Simulation summary

MoBe3 (01-12) surface (R-3m, no. 166) | r²SCAN | surface energy γ: 3.22 J m-2
Gd2ReO5 (P4/n), (121) surface | r²SCAN | surface energy γ: 1.26 J m-2
ordered Zr0.2Ti0.8C (101) surface (C2/m, no. 12) | r²SCAN | surface energy γ: 1.73 J m-2
B2 TiTc (110) surface | r²SCAN | surface energy γ: 2.64 J m-2
Ca3Ir4Ge4 (211) surface (I-43m, no. 217) | r²SCAN | surface energy γ: 1.34 J m-2
ScTiGe4 (100) surface (Amm2, no. 38) | r²SCAN (remark: perhaps lowered by a distortion) | surface energy γ: 1.15 J m-2
Nb8Re (301) surface (I4/mmm, no. 139) | r²SCAN | surface energy γ: 2.39 J m-2
Mg2HgSe3 (Cc), (101) surface | r²SCAN | surface energy γ: 0.42 J m-2